When a T-phase (P42/nmc) Hf0.5Zr0.5O2 (101) film with 3 layers of metal ions and vacuum on both sides (cations ordered in alternating Hf and Zr planes, 4 H2O added to each face of the 45 Å² surface cell, Miller indices for a 3.6 × 3.6 × 5.2 Å cell) is calculated with LDA on r²SCAN+rVV10 geometries (remark: the same calculation in r2SCAN+rVV10 missed its lab check; the bare film is only metastable; it may have no barrier to the lower form; only metastable), the binding energy per adsorbed H2O relative to the pristine film (negative for favorable binding) is -1.477 eV.